r2SCAN predicts that Zr5Al3 (I4/mcm) (-2.25% uniaxial strain along [001], other dimensions held) (remark: doubtful: the average over energy may be far from the value at the Fermi level itself, and can even change the other way) has a DOS within ~0.4 eV of E_F of 1.022 states/eV per atom.